[PBEsol] MgCl2 (P42/mnm), -2% biaxial strain in the (001) plane: hole effective mass (harmonic mean over directions) = 1.452 m_e
[HSE03] Co2CaO4 (Pmmn, No. 59): theoretical bandgap energy = 3.79 eV
[PBE] RuSrN2 (P4/nmm, No. 129): D(E) averaged from about 0.2 eV below to about 0.2 eV above EF = 0.611 states/eV per atom
[PBEsol] PtKRbI6 (F-43m, No. 216): Poisson's ratio (Voigt–Reuss–Hill average) = 0.314, longitudinal wave velocity of the polycrystalline aggregate = 1.996 km s⁻¹, aggregate shear-wave velocity VS = 1.040 km s⁻¹, elastic-constant Debye temperature TD = 103.1 K
[r2SCAN] ZrN (P63/mmc, No. 194), on the lattice of TaN: D(E) averaged from about 0.2 eV below to about 0.2 eV above EF = 0.437 states/eV per atom, average Fermi velocity = 5.601 10⁵ m/s, Hill-averaged shear modulus GH = 163.9 GPa, Young's modulus (Voigt–Reuss–Hill average) = 433.7 GPa, second-order elastic constant C11 = 628.5 GPa, second-order elastic constant C12 = 294.1 GPa [lab value: unstrained ZrN (NaCl type, Fm-3m): shear modulus = 159 GPa; unstrained ZrN (cubic, Fm-3m): Young's modulus = 500 GPa]
[HSE06] GeScSb3S7 (P3m1, No. 156), -3% uniaxial strain along [0001]: theoretical direct band gap = 0.882 eV
[PBE] Al4Pd3Ag3La2 (Amm2, No. 38), -2.4% biaxial strain in the (100) plane, other dimensions held: D(E) averaged from about 0.4 eV below to about 0.4 eV above EF = 0.511 states/eV per atom, strain-induced change in total energy = 15.67 meV per atom, average of the two in-plane principal stresses (tension taken as positive) = -5.654 GPa
[PBEsol] MoSSe, two-dimensional crystal, +1% biaxial strain in its plane (remark: without LO-TO splitting): ω_max(Γ) = 438 cm-1
[EAM (force field)] AlNi2Ag (P3m1, No. 156), -2.4% biaxial strain in the (10-10) plane: mean atomic volume = 13.9 A^3/atom
[r2SCAN] MgGeO3 (R32, No. 155), +1.6% biaxial strain in the (11-20) plane: a = 5.038 Å, c = 13.56 Å, density ρ = 4.911 g cm⁻³, avg. NN distance rNN = 1.931 Å, minimum first-shell coordination distance d_min of Mg = 1.976 Å, longest center-to-vertex distance in the Mg coordination polyhedron = 2.223 Å [lab value: unstrained MgGeO3 (ilmenite, R-3): density = 4.97 g/cm³]
[r2SCAN] NaLiTaNbO6 (R3) (remark: doubtful: it includes the strain energy of another functional's geometry): ΔHf = -2.87 eV per atom
[PBE] Nb2ScLaO8 (C2, No. 5), on the lattice of LaYNb2O8: electron band mass = 1.61 m_e